| compound | space group | system | theory | remark | result |
|---|---|---|---|---|---|
| ordered In0.125Al0.875N | Cm, no. 8 | Ca_Al, alloy with ordered site occupancy, 2a crystallographic site with 4 adjacent nitrogen atoms, 1.91 Å away on average | r2SCAN | - | Bader charge of the Ca atom in charge state -1 1.42 e |
| phi-AgIn2 | I4/mcm | - | r2SCAN+SOC + Boltzmann transport | the same calculation in r2SCAN missed its lab check | electrical resistivity due to phonon scattering at 673 K, current along a 29.9 μΩ-cm; phonon-limited electrical resistivity along c at 673 K 32.6 μΩ-cm; average electrical resistivity over crystal directions at 673 K, phonon scattering only 30.8 μΩ-cm |
| Si dangling bond bonded to two C atoms and one N atom near the interface between nitrided SiO2 and 4H-SiC(11-20) | - | 0.6 Å into the 4H-SiC from interface 1, total charge 0, reaction: Si-H + HF → Si-F + H2 | r2SCAN | one path at one site in one model; not checked against measurements | barrier for the forward reaction 1.21 eV |
| self-trapped-hole peroxide state (q = +2) in a-In-Ga-Zn-O with In:Ga:Zn = 2:3:1 | - | on atoms within a few Å of an O site at the top of the valence band, originally bonded to Ga at 1.89 Å, Zn at 2.12 Å, In at 2.24 Å, In at 2.33 Å | HSE06 | a learned potential made the glass; not checked against measurements, and a related check on crystals missed; one site in one model | (+2/0) CTL below the CBM 2.04 eV; (+2/0) CTL above the VBM 0.69 eV |
| Br-covered RuAl(110) (4.0 Br/nm² on the terrace) | - | etch step *AlBr + *Br → AlBr2(g) (the Al is an adatom, and takes Br from the terrace), surface area of 1.00 nm² per cell | r2SCAN+rVV10 | other bonds change too; r2SCAN+rVV10's magnetism here may be an artefact; the saddle may be that of another motion | zero-point correction to the activation barrier -0.01 eV |
| amorphous In-Ga-Zn oxide (In:Ga:Zn = 1:3:6) | - | Zn atom (bonded to 3 O and 1 H; to 4 O without the defect; 1.72 Å from the defect) at an O vacancy holding two H (charge 0; as two H on metals; the missing O was bonded to 1 Ga and 3 Zn; nearest metals Zn at 2.0 Å, Zn at 2.1 Å, Ga at 2.6 Å, Zn at 2.8 Å and Zn at 3.3 Å) | r2SCAN | not checked against measurements; a learned potential made the glass; with the core hole its sign may differ | initial-state chemical shift of the Zn 1s binding energy from its mean in the defect-free film -0.07 eV; initial-state Zn 1s core-level binding energy shift relative to the same atom in the defect-free structure 0.15 eV |
| clean Si(001)-2×1 | - | reaction H2O(g) → OH* + H* (dissociative adsorption) at neighbouring atoms of two dimers in one row (bare Si and bare Si), 2.36 nm² cell | r2SCAN+rVV10 | this method missed its lab check on barriers; the path was followed in a higher electronic state | E_a from the adsorbed state 0.30 eV; saddle-point energy relative to the separated reactants -0.65 eV; reverse barrier height E_b,rev 1.97 eV |
| gas-phase dissociation RhMeF2 → RhMeF + F | - | - | PBE0-D3(BJ)//ωB97X-D3(BJ) | not checked against measurements | bond dissociation energy (BDE) at 0 K 4.02 eV |
| additional molybdenum atom in an amorphous SiOCN matrix containing 11% hydrogen | - | in the 0 charge state, mean over the most stable site of each cell | PBEsol on r2SCAN geometries | not checked against measurements; the glass is a bond-switching model | solution energy relative to bulk Mo 4.61 eV; solution energy with a gas-phase Mo atom as reference -2.51 eV |
| hydroxylated α-quartz SiO2(0001) with 9.7 geminal silanols per nm², after adsorption of 0.7 HCl per nm² | - | removal of one surface atom as H2O(g), surface area of 1.44 nm² per cell | rev-vdW-DF2//r2SCAN+rVV10 | not checked against measurements; an upper bound | E_rem, lowest value among the sites found, any ligands sourced from the surface 0.84 eV |
| rutile tin(IV) oxide | - | Bi_Sn | DD-RSH-CAM | this charge state isn't settled | distance between Bi and its nearest neighbor O in the +1 charge state 2.07 Å; Bi dopant offset from the lattice site at q = +1 0.00 Å; distance between Bi and its nearest neighbor O in the -1 charge state 2.24 Å; Bi dopant offset from the lattice site at q = -1 0.00 Å |
| single gas-phase pair of neutral Fe and In atoms | - | lowest-energy electronic solution found, interaction potential in units of the bare nucleus–nucleus Coulomb energy | scalar-relativistic r2SCAN | not checked against measurements | screening function of the repulsive pair potential at 0.3 Å 0.133; screening function of the repulsive pair potential at 0.35 Å 0.104; screening function of the repulsive pair potential at 0.4 Å 0.0831; screening function of the repulsive pair potential at 0.45 Å 0.0674; screening function of the repulsive pair potential at 0.5 Å 0.0548; screening function of the repulsive pair potential at 0.6 Å 0.0349 |